DFT results

| Formula | Symmetry | System | Functional | Result |
|---|---|---|---|---|
| Ag2PS3 | P-1 | - | PET-MAD, harmonic (on a structure that the potential relaxed and DFT didn't) | lowest zone-center optical phonon frequency (MLIP, imaginary shown as negative) 28 1/cm; highest zone-centre mode wavenumber from an ML force field neglecting LO/TO splitting 554 1/cm; minimum phonon frequency over cell-doubling q-points with a machine-learned interatomic potential (negative values denote imaginary frequencies) 17 1/cm; largest imaginary phonon frequency from a machine-learning potential (given as negative, 0 if none) 0 1/cm; upper limit of the phonon spectrum predicted by an ML potential 575 1/cm; first moment of the normalised phonon DOS from a machine-learned potential 205 1/cm |
| RbAgSe | P63/mmc | element: Rb | a learned potential, harmonic, on a structure that the potential relaxed and DFT didn't | lowest zone-center optical phonon frequency (MLIP, imaginary shown as negative) 48 1/cm; highest zone-centre mode wavenumber from an ML force field neglecting LO/TO splitting 159 1/cm; minimum phonon frequency over cell-doubling q-points with a machine-learned interatomic potential (negative values denote imaginary frequencies) 30 1/cm; largest imaginary phonon frequency from a machine-learning potential (given as negative, 0 if none) 0 1/cm; upper limit of the phonon spectrum predicted by an ML potential 197 1/cm; first moment of the normalised phonon DOS from a machine-learned potential 98 1/cm |
| BaBOF3 | Cc | - | a learned potential, harmonic, on a structure that the potential relaxed and DFT didn't | lowest zone-center optical phonon frequency (MLIP, imaginary shown as negative) 52 1/cm; highest zone-centre mode wavenumber from an ML force field neglecting LO/TO splitting 1266 1/cm; minimum phonon frequency over cell-doubling q-points with a machine-learned interatomic potential (negative values denote imaginary frequencies) 32 1/cm; largest imaginary phonon frequency from a machine-learning potential (given as negative, 0 if none) 0 1/cm; upper limit of the phonon spectrum predicted by an ML potential 1275 1/cm; first moment of the normalised phonon DOS from a machine-learned potential 421 1/cm |
| BaFeH8 | I-4m2 | - | PET-MAD, harmonic (on a structure that the potential relaxed and DFT didn't) | lowest zone-center optical phonon frequency (MLIP, imaginary shown as negative) 94 1/cm; highest zone-centre mode wavenumber from an ML force field neglecting LO/TO splitting 2106 1/cm; minimum phonon frequency over cell-doubling q-points with a machine-learned interatomic potential (negative values denote imaginary frequencies) 30 1/cm; largest imaginary phonon frequency from a machine-learning potential (given as negative, 0 if none) 0 1/cm; upper limit of the phonon spectrum predicted by an ML potential 2106 1/cm; first moment of the normalised phonon DOS from a machine-learned potential 905 1/cm |
| Ag5Pb2O6 | C2/m | - | PET-MAD, harmonic (on a structure that the potential relaxed and DFT didn't) | lowest zone-center optical phonon frequency (MLIP, imaginary shown as negative) -44 1/cm; highest zone-centre mode wavenumber from an ML force field neglecting LO/TO splitting 500 1/cm; minimum phonon frequency over cell-doubling q-points with a machine-learned interatomic potential (negative values denote imaginary frequencies) -60 1/cm; largest imaginary phonon frequency from a machine-learning potential (given as negative, 0 if none) -60 1/cm; upper limit of the phonon spectrum predicted by an ML potential 503 1/cm |
| RbCrZrF7 | Cmcm | element: Cr | PET-OMat, harmonic (on a structure that the potential relaxed and DFT didn't) | lowest zone-center optical phonon frequency (MLIP, imaginary shown as negative) -35 1/cm; highest zone-centre mode wavenumber from an ML force field neglecting LO/TO splitting 568 1/cm; minimum phonon frequency over cell-doubling q-points with a machine-learned interatomic potential (negative values denote imaginary frequencies) -40 1/cm; largest imaginary phonon frequency from a machine-learning potential (given as negative, 0 if none) -40 1/cm; upper limit of the phonon spectrum predicted by an ML potential 591 1/cm |
| TlSe-type TlInS2 | - | element: Tl | PET-MAD, harmonic (on a structure that the potential relaxed and DFT didn't) | lowest zone-center optical phonon frequency (MLIP, imaginary shown as negative) -10 1/cm; highest zone-centre mode wavenumber from an ML force field neglecting LO/TO splitting 332 1/cm; minimum phonon frequency over cell-doubling q-points with a machine-learned interatomic potential (negative values denote imaginary frequencies) -12 1/cm; largest imaginary phonon frequency from a machine-learning potential (given as negative, 0 if none) -12 1/cm; upper limit of the phonon spectrum predicted by an ML potential 332 1/cm |
| melilite-type Sr2MgGe2O7 | - | - | a learned potential, harmonic, on a structure that the potential relaxed and DFT didn't | lowest zone-center optical phonon frequency (MLIP, imaginary shown as negative) 67 1/cm; highest zone-centre mode wavenumber from an ML force field neglecting LO/TO splitting 890 1/cm; minimum phonon frequency over cell-doubling q-points with a machine-learned interatomic potential (negative values denote imaginary frequencies) 43 1/cm; largest imaginary phonon frequency from a machine-learning potential (given as negative, 0 if none) 0 1/cm; upper limit of the phonon spectrum predicted by an ML potential 901 1/cm; first moment of the normalised phonon DOS from a machine-learned potential 369 1/cm |
| Li2CdSiS4 | I-4 | - | a learned potential, harmonic, on a structure that the potential relaxed and DFT didn't | lowest zone-center optical phonon frequency (MLIP, imaginary shown as negative) 91 1/cm; highest zone-centre mode wavenumber from an ML force field neglecting LO/TO splitting 524 1/cm; minimum phonon frequency over cell-doubling q-points with a machine-learned interatomic potential (negative values denote imaginary frequencies) 53 1/cm; largest imaginary phonon frequency from a machine-learning potential (given as negative, 0 if none) 0 1/cm; upper limit of the phonon spectrum predicted by an ML potential 569 1/cm; first moment of the normalised phonon DOS from a machine-learned potential 275 1/cm |
| BaLa2O4 | P63/mmc | - | PET-MAD, harmonic (on a structure that the potential relaxed and DFT didn't) | lowest zone-center optical phonon frequency (MLIP, imaginary shown as negative) 29 1/cm; highest zone-centre mode wavenumber from an ML force field neglecting LO/TO splitting 501 1/cm; minimum phonon frequency over cell-doubling q-points with a machine-learned interatomic potential (negative values denote imaginary frequencies) 18 1/cm; upper limit of the phonon spectrum predicted by an ML potential 523 1/cm |
| RbLiAl2Se4 | Ima2 | - | a learned potential, harmonic, on a structure that the potential relaxed and DFT didn't | lowest zone-center optical phonon frequency (MLIP, imaginary shown as negative) 29 1/cm; highest zone-centre mode wavenumber from an ML force field neglecting LO/TO splitting 467 1/cm; minimum phonon frequency over cell-doubling q-points with a machine-learned interatomic potential (negative values denote imaginary frequencies) 16 1/cm; largest imaginary phonon frequency from a machine-learning potential (given as negative, 0 if none) 0 1/cm; upper limit of the phonon spectrum predicted by an ML potential 468 1/cm; first moment of the normalised phonon DOS from a machine-learned potential 197 1/cm |
| Cr2O3 | R-3 | - | PET-OMat, harmonic (on a structure that the potential relaxed and DFT didn't) | lowest zone-center optical phonon frequency (MLIP, imaginary shown as negative) 167 1/cm; highest zone-centre mode wavenumber from an ML force field neglecting LO/TO splitting 674 1/cm; minimum phonon frequency over cell-doubling q-points with a machine-learned interatomic potential (negative values denote imaginary frequencies) 114 1/cm; largest imaginary phonon frequency from a machine-learning potential (given as negative, 0 if none) 0 1/cm; upper limit of the phonon spectrum predicted by an ML potential 683 1/cm; first moment of the normalised phonon DOS from a machine-learned potential 392 1/cm |
| H5P3O10 | P1 | - | PET-MAD, harmonic (on a structure that the potential relaxed and DFT didn't) | lowest zone-center optical phonon frequency (MLIP, imaginary shown as negative) 72 1/cm; highest zone-centre mode wavenumber from an ML force field neglecting LO/TO splitting 3312 1/cm; minimum phonon frequency over cell-doubling q-points with a machine-learned interatomic potential (negative values denote imaginary frequencies) 32 1/cm; upper limit of the phonon spectrum predicted by an ML potential 3333 1/cm |
| CaBe2O3 | Cmc21 | - | a learned potential, harmonic, on a structure that the potential relaxed and DFT didn't | lowest zone-center optical phonon frequency (MLIP, imaginary shown as negative) 160 1/cm; highest zone-centre mode wavenumber from an ML force field neglecting LO/TO splitting 893 1/cm; minimum phonon frequency over cell-doubling q-points with a machine-learned interatomic potential (negative values denote imaginary frequencies) -68 1/cm; largest imaginary phonon frequency from a machine-learning potential (given as negative, 0 if none) -68 1/cm; upper limit of the phonon spectrum predicted by an ML potential 1011 1/cm |
| Cd2V2O7 | P-31m | - | a learned potential, harmonic, on a structure that the potential relaxed and DFT didn't | lowest zone-center optical phonon frequency (MLIP, imaginary shown as negative) 52 1/cm; highest zone-centre mode wavenumber from an ML force field neglecting LO/TO splitting 926 1/cm; minimum phonon frequency over cell-doubling q-points with a machine-learned interatomic potential (negative values denote imaginary frequencies) 27 1/cm; largest imaginary phonon frequency from a machine-learning potential (given as negative, 0 if none) 0 1/cm; upper limit of the phonon spectrum predicted by an ML potential 1050 1/cm; first moment of the normalised phonon DOS from a machine-learned potential 365 1/cm |
| CsCuCd2Se3 | Ama2 | element: Cs | a learned potential, harmonic, on a structure that the potential relaxed and DFT didn't | lowest zone-center optical phonon frequency (MLIP, imaginary shown as negative) 30 1/cm; highest zone-centre mode wavenumber from an ML force field neglecting LO/TO splitting 244 1/cm; minimum phonon frequency over cell-doubling q-points with a machine-learned interatomic potential (negative values denote imaginary frequencies) 20 1/cm; largest imaginary phonon frequency from a machine-learning potential (given as negative, 0 if none) 0 1/cm; upper limit of the phonon spectrum predicted by an ML potential 246 1/cm; first moment of the normalised phonon DOS from a machine-learned potential 111 1/cm |
| Co7Mo9N16 | P-3m1 | - | a learned potential, harmonic, on a structure that the potential relaxed and DFT didn't | lowest zone-center optical phonon frequency (MLIP, imaginary shown as negative) 88 1/cm; highest zone-centre mode wavenumber from an ML force field neglecting LO/TO splitting 709 1/cm; minimum phonon frequency over cell-doubling q-points with a machine-learned interatomic potential (negative values denote imaginary frequencies) 50 1/cm; largest imaginary phonon frequency from a machine-learning potential (given as negative, 0 if none) 0 1/cm; upper limit of the phonon spectrum predicted by an ML potential 709 1/cm; first moment of the normalised phonon DOS from a machine-learned potential 393 1/cm |
| NHS2F6 | Imm2 | - | PET-MAD, harmonic (on a structure that the potential relaxed and DFT didn't) | lowest zone-center optical phonon frequency (MLIP, imaginary shown as negative) -164 1/cm; highest zone-centre mode wavenumber from an ML force field neglecting LO/TO splitting 1312 1/cm; minimum phonon frequency over cell-doubling q-points with a machine-learned interatomic potential (negative values denote imaginary frequencies) -167 1/cm; largest imaginary phonon frequency from a machine-learning potential (given as negative, 0 if none) -167 1/cm; upper limit of the phonon spectrum predicted by an ML potential 1639 1/cm |
| TlSrI3 | R3c | - | a learned potential, harmonic, on a structure that the potential relaxed and DFT didn't | lowest zone-center optical phonon frequency (MLIP, imaginary shown as negative) 23 1/cm; highest zone-centre mode wavenumber from an ML force field neglecting LO/TO splitting 133 1/cm; minimum phonon frequency over cell-doubling q-points with a machine-learned interatomic potential (negative values denote imaginary frequencies) 11 1/cm; largest imaginary phonon frequency from a machine-learning potential (given as negative, 0 if none) 0 1/cm; upper limit of the phonon spectrum predicted by an ML potential 154 1/cm; first moment of the normalised phonon DOS from a machine-learned potential 66 1/cm |
| AgBaNO5 | C2221 | - | a learned potential, harmonic, on a structure that the potential relaxed and DFT didn't | lowest zone-center optical phonon frequency (MLIP, imaginary shown as negative) 25 1/cm; highest zone-centre mode wavenumber from an ML force field neglecting LO/TO splitting 1443 1/cm; minimum phonon frequency over cell-doubling q-points with a machine-learned interatomic potential (negative values denote imaginary frequencies) -27 1/cm; largest imaginary phonon frequency from a machine-learning potential (given as negative, 0 if none) -27 1/cm; upper limit of the phonon spectrum predicted by an ML potential 1491 1/cm |
| Ba2BiAcO6 | Fm-3m | - | PET-MAD, harmonic (on a structure that the potential relaxed and DFT didn't) | lowest zone-center optical phonon frequency (MLIP, imaginary shown as negative) -167 1/cm; highest zone-centre mode wavenumber from an ML force field neglecting LO/TO splitting 635 1/cm; minimum phonon frequency over cell-doubling q-points with a machine-learned interatomic potential (negative values denote imaginary frequencies) -154 1/cm; largest imaginary phonon frequency from a machine-learning potential (given as negative, 0 if none) -167 1/cm; upper limit of the phonon spectrum predicted by an ML potential 649 1/cm; octahedral tilt mode frequency (machine-learned potential, negative if imaginary) -167 1/cm |
| CO2Br2 | C2/m | - | PET-MAD, harmonic (on a structure that the potential relaxed and DFT didn't) | lowest zone-center optical phonon frequency (MLIP, imaginary shown as negative) 16 1/cm; highest zone-centre mode wavenumber from an ML force field neglecting LO/TO splitting 2317 1/cm; minimum phonon frequency over cell-doubling q-points with a machine-learned interatomic potential (negative values denote imaginary frequencies) -32 1/cm; largest imaginary phonon frequency from a machine-learning potential (given as negative, 0 if none) -32 1/cm; upper limit of the phonon spectrum predicted by an ML potential 2340 1/cm |
| KNaSi8 | P2/m | - | a learned potential, harmonic, on a structure that the potential relaxed and DFT didn't | lowest zone-center optical phonon frequency (MLIP, imaginary shown as negative) 48 1/cm; highest zone-centre mode wavenumber from an ML force field neglecting LO/TO splitting 509 1/cm; minimum phonon frequency over cell-doubling q-points with a machine-learned interatomic potential (negative values denote imaginary frequencies) 11 1/cm; largest imaginary phonon frequency from a machine-learning potential (given as negative, 0 if none) 0 1/cm; upper limit of the phonon spectrum predicted by an ML potential 509 1/cm; first moment of the normalised phonon DOS from a machine-learned potential 279 1/cm |
| PdSnF8 | Imm2 | - | PET-MAD, harmonic (on a structure that the potential relaxed and DFT didn't) | lowest zone-center optical phonon frequency (MLIP, imaginary shown as negative) -18 1/cm; highest zone-centre mode wavenumber from an ML force field neglecting LO/TO splitting 660 1/cm; minimum phonon frequency over cell-doubling q-points with a machine-learned interatomic potential (negative values denote imaginary frequencies) 45 1/cm; largest imaginary phonon frequency from a machine-learning potential (given as negative, 0 if none) -18 1/cm; upper limit of the phonon spectrum predicted by an ML potential 673 1/cm |